CaCl₂, 2D slab, under an in-plane biaxial strain of -1.2% by revPBE+D3(BJ) => E_vac − E_VBM 8.25 eV
GaHO2, sheet by r2SCAN+D3(BJ) => E_vac − E_VBM 6.01 eV
Sb₃InSe₂Te₄, 2D slab by PBE (remark: doubtful) => E_vac − E_VBM 4.95 eV
AsP, 2D slab, under an in-plane biaxial strain of -1.5% by rSCAN => E_vac − E_VBM 4.55 eV